{"compound": "tetragonal BaMg4Ge3", "space_group": "P4/mmm", "method": "HSE06 with spin-orbit coupling", "E_inv (HSE06, negative for inverted bands) [eV]": 0.02, "SOC-included electronic gap at the HSE06 level [eV]": 0.00}